formula; space group; system; method; remark; result
diamond cubic Si; Fd-3m; interstitial Be, charge +1, spin 1/2, about D3d symmetry, nucleus: Be with 6 Si at 2.29 to 2.30 Å, part of the defect and with the most spin; PBEsol on HSE06 geometries; -; "⁹Be Fermi contact parameter -8.64 MHz; axial hyperfine constant (A∥ − a_iso)/2 of the ⁹Be nucleus -2.96 MHz; e²qQ/h (⁹Be) 0.49 MHz; Voronoi spin population of the atom 0.269 electrons"
H3O⁺-assisted cleavage of the Si–O bond by HF in water for the Si(OH)3-OSi(OSiH3)3 cluster model of SiO2; -; 3 extra explicit H2O, [preassociated etchant] = 1 M, associative mechanism; ωB97M-V/C-PCM//B3LYP-D4; "this method missed its lab check; the change with temperature is unreliable"; lg(k/s⁻¹) per bond from Eyring theory at 80 °C and c(preassociated etchant) = 1 mol/L 0.6
adsorbate-free Mo (110) facet; -; "C atom (bonded to O and Cr, and to 3 Mo of the surface; one of 3 alike) of intact adsorbed Cr(CO)6, surface coverage 0.89 nm⁻²"; r2SCAN+rVV10; -; "internuclear distance of the carbon-oxygen bond 1.35 Å; internuclear distance of the carbon-chromium bond 2.03 Å; length of the shortest bond from carbon to surface molybdenum 2.13 Å; distance from C to the farthest surface Mo atom bonded to it 2.30 Å; vertical offset Δz from the highest non-H atom of the pre-adsorption surface 1.4 Å"
Pt(CH2CHCH2)2 + N2H4 → Pt(CH2CHCH2)2(NH2)2 (gas phase, oxidative addition); -; -; ωB97M-V//ωB97X-D3(BJ); "this method missed its lab check on transition metals' reaction enthalpies; a species has a lower, rearranged form"; "ΔH_rxn at 298 K 32.9 kJ/mol; ΔG of reaction at 100 °C and 1 bar 96.3 kJ/mol; ΔG of reaction at 200 °C and 1 bar 112.8 kJ/mol; ΔG of reaction at 300 °C and 1 bar 128.9 kJ/mol; ΔG of reaction at 400 °C and 1 bar 144.7 kJ/mol"
p(2×2) asymmetric-dimer phase of clean Si0.5Ge0.5(100); -; "surface Si atom (bonded to 3 Ge, and to F of the adsorbate; 0.5 Å below the adsorbate-free surface's top heavy atom) beside reacted SiF4 (split into F3Si (on Ge) and F (on Si)), surface coverage 0.82 nm⁻²"; r2SCAN ΔSCF on r2SCAN+rVV10 geometries; "its lab check passed, but had no case like this; one random arrangement of the alloy; other products may be lower"; "binding energy Eb of the silicon 2p3/2 level with respect to the vacuum level of the surface without adsorbates (calibrated to one measured line) 105.33 eV; Si 2p3/2 relative binding energy (substrate line set to zero) 1.12 eV; initial-state component of the Si 2p3/2 binding energy shift with respect to the substrate line 0.77 eV; Si 2p3/2 final-state shift vs. the substrate line 0.35 eV"
electron ionization of gaseous Mn(CF3)(CO)5 with neutral loss of Mn(CF3)(CO)4 to leave CO⁺ and 2 free electrons; -; -; ωB97M-V//ωB97X-D3(BJ); not checked against measurements; thermodynamic threshold energy at 0 K 15.61 eV
amorphous In-Ga-Zn oxide (In:Ga:Zn = 1:1:2); -; O atom (bonded to 4 Zn at 1.92 to 2.06 Å), defect-free, quenched sample 8; r2SCAN with semicore states; "such values missed their lab check; a learned potential made the glass"; ¹⁷O C_Q -2.45 MHz
single manganese adatom at the B-type step edge, with its triangular microfacet, on iridium (111); -; -; r2SCAN+rVV10; this method missed its lab check on barriers; "diffusion barrier for hops on the terrace above the step 0.183 eV; Ed for hopping along the lower side of the step edge 0.386 eV; barrier for adatom descent by rolling over the step edge, from the upper-edge site 0.442 eV; additional step-edge barrier for hopping down, taken as descent saddle energy minus terrace saddle energy 0.323 eV; interlayer diffusion barrier by the exchange (push-out) mechanism, from the upper step edge 0.961 eV; ESB for descent by exchange (descent transition state relative to terrace transition state) 0.842 eV"